Task: estimate the PBE+D3(BJ) result for a sheet of tungsten molybdenum sulfide (WMoS4) (space group Cm, monoclinic) (2L) (remark: doubtful).
Answer: ionization energy 5.26 eV

Q: What does HSE06 hybrid DFT give for a neutral oxygen vacancy (VO) (next to 1 Ti) in hafnium zirconium titanium oxide (Hf2ZrTiO8) (space group Pm, monoclinic) (24-atom simulation cell)?
A: The calculated widest gap near the Fermi level is 3.092 eV and the calculated gap between filled and empty levels is 1.502 eV.

Task: estimate the PBE0@PBE result for the (10-10) surface of GaAl5N6 (space group P31m) (4.7 Å film).
Answer: ionization energy 6.66 eV

Q: What does HSE06 hybrid DFT give for a (110) film of tin platinum telluride (SnPtTe4) (slab thickness ca. 11 Å, Miller indices {100} in the underlying cubic lattice, Zr substitution at the outermost Pt positions)?
A: The ionization energy is 5.16 eV.

Q: What does GGA-PBEsol give for an indium atom occupying a germanium lattice site (InGe) in barium titanium germanide (BaTiGe) (space group P4/nmm, tetragonal) (-1.6% equibiaxial strain parallel to (001), In doping level 25%)?
A: The density of states within about 0.4 eV of the Fermi level is 1.340 states/eV per atom.

Task: estimate the r²SCAN+D3(BJ) result for a germanium atom occupying an antimony lattice site (GeSb) in paraelectric SbSI (1 out of 8).
Answer: lattice constant a 8.670 Å, lattice constant b 4.046 Å, lattice constant c 10.27 Å, mean distance from the doped site to its 3 nearest neighbours 2.369 Å and change in volume per atom -0.332 %

Task: estimate the DFT-LDA result for a (110) slab of B2 FeRh (space group Pm-3m, cubic) (film 6.3 angstroms in thickness).
Answer: net magnetic moment 2.06 μB/atom

Q: What does GGA-PBE give for a (100) slab of MnP-type PtGe (space group Pnma, orthorhombic) (film 11.6 angstroms in thickness)?
A: The density of states within about 0.2 eV of the Fermi level is 0.349 states/eV per atom.

Task: estimate the GGA-PBEsol result for neutral interstitial fluorine (F(i)) in NiSi3P4 (space group I-42m, tetragonal) (pure-element reservoirs, 32-atom supercell).
Answer: formation energy -0.83 eV

Task: estimate the DFT-LDA result for a (10-10) slab of cinnabar (HgS) (space group P3_221, trigonal) (film 4.8 angstroms in thickness) (remark: doubtful: it includes the strain energy of another functional's geometry).
Answer: surface energy 0.56 J/m2

Task: estimate the GGA-PBE result for a (100) slab of β-NiAs2 (film 9.3 angstroms in thickness).
Answer: density of states within about 0.2 eV of the Fermi level 0.360 states/eV per atom

Task: estimate the DFT-LDA result for a molybdenum atom occupying a hafnium lattice site (MoHf) in hafnium zirconium carbide (HfZrC) (space group Pmn2_1, orthorhombic) (1 out of 8).
Answer: density of states within about 0.4 eV of the Fermi level 0.609 states/eV per atom

Task: estimate the r2SCAN meta-GGA result for a (010) slab of magnesium beryllium oxide (MgBe3O4) (space group Cm, monoclinic) (film 7.1 angstroms in thickness) (remark: doubtful: it includes the strain energy of another functional's geometry).
Answer: surface energy 1.02 J/m2

Q: What does GGA-PBEsol give for a (010) film of intermetallic Cu2Al3 (slab thickness ca. 9 Å, Miller indices {331} in the underlying cubic lattice, In substitution at the outermost Al positions)?
A: The mean distance to the nearest neighbour is 2.546 Å, the height between the outermost atoms is 8.613 Å and the distance from a replaced site to the nearest atom of the rest of the film is 2.716 Å.

Task: estimate the PBE+D3(BJ) result for a bromine atom occupying a sulfur lattice site (BrS) (site 1 of 2) in Al2SeS (space group R3m, rhombohedral) (1 out of 8).
Answer: lattice constant a 3.649 Å, lattice constant c 48.13 Å, mean distance from the doped site to its 3 nearest neighbours 2.684 Å and change in volume per atom 1.035 %

Q: What does GGA-PBEsol give for aluminum selenide (Al2Se3) (space group Cc, monoclinic)?
A: The lattice constant a is 11.67 Å, the lattice constant b is 6.702 Å and the lattice constant c is 7.327 Å.

Task: estimate the GGA-PBEsol result for a (100) slab of intermetallic Zr4PtZn (space group C2/m, monoclinic) (film 10.9 angstroms in thickness).
Answer: work function 3.91 eV

Task: estimate the GGA-PBEsol result for Ga4AlP4As (space group Imm2, orthorhombic).
Answer: static dielectric constant 12.7

Q: What does GGA-PBEsol give for a (11-20) slab of cesium nickel chloride (CsNiCl3) (space group P6_3/mmc, hexagonal) (film 14.2 angstroms in thickness)?
A: The net magnetic moment is 0.40 μB/atom.

Q: What does r2SCAN meta-GGA give for Al2ZrO5 (space group Cmcm)?
A: The volume is 11.1 Å³/atom.

Q: What does r2SCAN meta-GGA give for a neutral carbon vacancy (VC) in Si3C (space group Imm2, orthorhombic) (in the silicon-rich limit, using a cell of 40 atoms)?
A: The formation energy is 1.20 eV.

Q: What does GGA-PBEsol give for Ti3C2N (space group Immm)?
A: The density is 5.187 g/cm³, the mean distance to the nearest neighbour is 2.129 Å, the lattice constant a is 3.016 Å, the lattice constant b is 4.257 Å, the lattice constant c is 9.057 Å and the mean distance from N to its 6 nearest neighbours is 2.132 Å.

Task: estimate the DFT-LDA result for a phosphorus atom occupying a carbon lattice site (PC) in anti-CdI2-type Ta2C (1 out of 9).
Answer: density of states within about 0.4 eV of the Fermi level 0.333 states/eV per atom

Task: estimate the PET-OMat-S (machine-learned potential) result for Mn substituting for Sc (site 1 of 3) in Sc5InN6 (space group Cmmm) (1 in 10).
Answer: substitution energy 3.98 eV

Task: estimate the PET-OMAD-S (machine-learned potential) result for Cd6Se3TeS2 (space group Cm, monoclinic).
Answer: shear modulus (Hill average) 14.85 GPa, Young's modulus (Hill average) 40.69 GPa, highest zone-centre vibration of the computed cell 272.4 cm⁻¹ and energy of mixing from Cd2SeTe and Cd2SeS in the R3m structure -0.490 meV/atom

Q: What does GGA-PBEsol give for a (110) film of ScAg (about 10 Å thick)?
A: The lattice constant a is 3.381 Å, the lattice constant b is 4.782 Å, the mean distance to the nearest neighbour is 2.829 Å and the height between the outermost atoms is 7.265 Å.

Q: What does GGA-PBE give for a (11-20) slab of Si2CGe (space group R3m, rhombohedral) (film 3.4 angstroms in thickness)?
A: The surface energy is 0.43 J/m2.

Q: What does GGA-PBE give for neutral interstitial oxygen (O(i)) in pyrite-type GeO2 (24-atom simulation cell)?
A: The largest shift of a host atom is 0.566 Å.

Task: estimate the GGA-PBEsol result for hafnium rhodium germanide (HfRhGe) (space group P-62m, hexagonal).
Answer: formation energy -0.92 eV/atom

Q: What does GGA-PBE give for a neutral N vacancy (site 6 of 8) in GaAl3N4 (space group Cm) (32-atom cell)?
A: The mean outward shift of the defect site's first shell of neighbours is -0.040 Å and the largest shift of a host atom is 0.123 Å.

Task: estimate the GGA-PBE result for HfZrCN (space group P3m1, trigonal).
Answer: density of states within about 0.2 eV of the Fermi level 0.317 states/eV per atom, mean Fermi velocity 5.078 10⁵ m/s, shear modulus (Hill average) 144.2 GPa, Young's modulus (Hill average) 359.2 GPa, elastic constant C11 456.3 GPa and elastic constant C12 147.9 GPa

Q: What does PBE+D3(BJ) give for neutral interstitial fluorine (F(i)) in 1T-SnSe2 (27-atom simulation cell)?
A: The largest shift of a host atom is 1.692 Å.